Calculations on I_Te (site 2 of 2) in Ge7S3Se2Te2 (P1) (1-in-4 replacement) with DFT (LDA) yield a substitution energy E_sub of 0.32 eV.

With DFT (r2SCAN), we obtain for Pb2SeTe (C2/m) a volume of 32.1 Å³/atom.

Calculations on a (11-20)-oriented BaPdZn2 surface (R3m) (6.6 Å thick film) with HSE12s yield a calculated E_gap of 0.00 eV.

With hybrid DFT (HSE06), we obtain for Zn_Ga (site 1 of 7) in ordered Ga0.875Al0.125P (R3m) (1-in-21 replacement) a calculated electronic gap between occupied and empty levels of 0.000 eV.

With Stillinger-Weber (force field), we obtain for ordered ZnSe0.5S0.5 (R3m) a volume of 21.4 Å³/atom.

Calculations on a (1 1 0)-oriented Mg5Zn surface (P4/mmm) (8.9 Å thick film) with hybrid DFT (HSE06) (remark: doubtful: it includes the strain energy of another functional's geometry) yield a surface energy of 0.71 J/m2.

Calculations on Cs substituting for Rb in RbUO3 (Pm-3m) (1 in 7) with hybrid DFT (HSE06) yield a calculated electronic gap between occupied and empty levels of 3.398 eV, a total magnetization of the cell of 7 μ_B and a largest local magnetic moment (spin contribution) of 0.882 μ_B.

With rVV10, we obtain for a sheet of ScTeI (Pmmn) (2 layers) an electron affinity χ of 4.62 eV.

Calculations on neutral Zr_i in Zr3Ti2Pt3 (P6_3/mcm) (32-atom supercell, referenced to the pure elements) with DFT (r2SCAN) yield a ΔEf of 2.88 eV.

With HISS, we obtain for the (100) surface of PtAu3In2 (C2/m) (19.0 Å film) an electronic DOS in a window of about ±0.2 eV centered on the Fermi energy of 0.247 states/eV per atom.

With WC, we obtain for MnAu5In (P4/mmm) an electronic DOS in a window of about ±0.4 eV centered on the Fermi energy of 0.447 states/eV per atom, a DOS spin polarization near EF of -26.34 % and a largest local magnetic moment (spin contribution) of 4.017 μ_B.

With DFT (r2SCAN), we obtain for Zr6C2N (P4_2/mnm) a lattice constant a of 5.471 Å, a cell parameter along the c axis of 10.12 Å, a density of 6.421 g/cm^3, a mean nearest-neighbour distance of 2.290 Å and a minimum interatomic distance of 2.283 Å.

Calculations on the (11-20) surface of Co2Ag3Cu (P3m1) (5.4 Å film) with HSE12s yield a calculated E_gap of 0.00 eV.

Calculations on a (1 0 0)-oriented ordered Cd0.2Hg0.8Se0.4Te0.6 surface (I-4m2) (9.0 Å thick film) with hybrid DFT (HSE06) yield a calculated E_gap of 1.26 eV.

Calculations on Pb_Ga (site 1 of 3) in ordered Ga0.5Al0.5As (P3m1) (1-in-12 replacement) with SCAN+rVV10 (remark: doubtful: the moment doesn't fit the electron count, so bands are partly filled on this k-mesh) yield a total magnetization of the cell of 0.776 μ_B and a largest local magnetic moment (spin contribution) of 0.066 μ_B.

Calculations on Ga3Al3P2As4 (Pmm2) with GFN1-xTB (tight binding) yield a Hill shear modulus of 32.13 GPa, a VRH Young's modulus of 82.63 GPa, a Hill-averaged Poisson ratio of 0.286 and a Vickers hardness (empirical model) of 4.851 GPa.

Calculations on ZrFePd4 (F-43m) with LAK yield a calculated E_gap of 0.00 eV.

With hybrid DFT (HSE06), we obtain for LaPdPb (P-62m) a calculated E_gap of 0.00 eV.

Calculations on a (0 0 1)-oriented Zr2Zn3 surface (Cmcm) (8.4 Å thick film) with DFT (LDA) yield an electronic DOS in a window of about ±0.2 eV centered on the Fermi energy of 1.172 states/eV per atom.

Calculations on a (0 0 1)-oriented CdGeO3 surface (C2/c) (7.9 Å thick film) with DFT (LDA) yield an ionization potential (IP) of 6.79 eV.

Calculations on neutral V_Se (next to 1 Cd and 3 Zn) in CdZn2Se2Te (Cm) (36-atom supercell, referenced to the pure elements) with MS0 (remark: doubtful: it includes the strain energy of another functional's geometry) yield a ΔEf of 3.18 eV.

With DFT (LDA), we obtain for a (1 0 0)-oriented ordered CdSe0.8Te0.2 surface (I-4) (4.9 Å thick film) an ionization potential (IP) of 5.74 eV.

With r2SCAN+D3(BJ)-ATM, we obtain for neutral Cu_i in Cs2SbSnH (P-1) (30-atom supercell, referenced to the pure elements) (remark: doubtful: it includes the strain energy of another functional's geometry) a ΔEf of 1.48 eV.

With PET-OMat-S (machine-learned potential), we obtain for Y5Au4Al (P4/mmm) a volume of 23.4 Å³/atom.